First-principles data

When TaVO5 (space group P1) (on the lattice of TaNbO5) is calculated with PBE (remark: doubtful), the CBM effective mass is 4.53 m0.